We ran r2SCAN meta-GGA on hcp Ru(11-20) with a flat, clean surface (80 Å² surface cell) and found that its surface interlayer relaxation Δd_12/d_0 (negative for contraction) is -7.1 %.

When step-free, uncovered LaSi2(100) surface (ThSi2 prototype) (primitive surface cell) is calculated with r2SCAN meta-GGA, the surface interlayer relaxation Δd_12/d_0 (negative for contraction) is -4.1 %.

When Al-terminated D022 Al3V(001) with a flat, clean surface (primitive surface cell) is calculated with r2SCAN meta-GGA, the surface interlayer relaxation Δd_12/d_0 (negative for contraction) is -2.3 %.

We ran r2SCAN meta-GGA on flat, uncovered fcc-Ir(111) surface without adsorbates (102 Å² surface cell) and found that its surface interlayer relaxation Δd_12/d_0 (negative for contraction) is -2.2 %.

We ran r2SCAN meta-GGA on clean Al-terminated Al5Mo(10-11) surface (R-3c) (cut with its top layer 0.32 Å above the next (Al) layer, termination variant 1, primitive surface cell) and found that its surface interlayer relaxation Δd_12/d_0 (negative for contraction) is 56.1 %.

When clean Si-terminated MoSi2(112) surface (C11b) (cut with its top layer 0.65 Å above the next (Mo) layer, primitive surface cell) is calculated with r2SCAN meta-GGA, the surface interlayer relaxation Δd_12/d_0 (negative for contraction) is 22.3 %.

We ran r2SCAN meta-GGA on C49 HfSi2(001) with a flat, clean surface (primitive surface cell) and found that its surface interlayer relaxation Δd_12/d_0 (negative for contraction) is -2.8 %.

When Si-terminated fluorite CoSi2(111) with a flat, clean surface (cut with its top layer 0.77 Å above the next (Co) layer, 147 Å² surface cell) is calculated with r2SCAN meta-GGA, the surface interlayer relaxation Δd_12/d_0 (negative for contraction) is -15.1 %.

When flat, uncovered fcc-Rh(310) surface without adsorbates (primitive surface cell) is calculated with r2SCAN meta-GGA, the surface interlayer relaxation Δd_12/d_0 (negative for contraction) is -9.2 %.

When Ir-terminated CsCl-type IrAl(100) with a flat, clean surface (primitive surface cell) is calculated with r2SCAN meta-GGA, the surface interlayer relaxation Δd_12/d_0 (negative for contraction) is -16.3 %.

We ran r2SCAN meta-GGA on flat, uncontaminated (110) face of B20 CoSi with Si as the outermost layer (cut with its top layer 0.58 Å above the next (Co/Si) layer, primitive surface cell) and found that its surface interlayer relaxation Δd_12/d_0 (negative for contraction) is -1.7 %.

When bcc Mo(111) with a flat, clean surface (primitive surface cell) is calculated with r2SCAN meta-GGA, the surface interlayer relaxation Δd_12/d_0 (negative for contraction) is -20.6 %.

When Si-terminated C40 VSi2(10-11) with a flat, clean surface (cut with its top layer 0.52 Å above the next (Si/V) layer, primitive surface cell) is calculated with r2SCAN meta-GGA, the surface interlayer relaxation Δd_12/d_0 (negative for contraction) is 1.6 %.

When Al-terminated C15 Al2Lu(100) with a flat, clean surface (primitive surface cell) is calculated with r2SCAN meta-GGA, the surface interlayer relaxation Δd_12/d_0 (negative for contraction) is -3.8 %.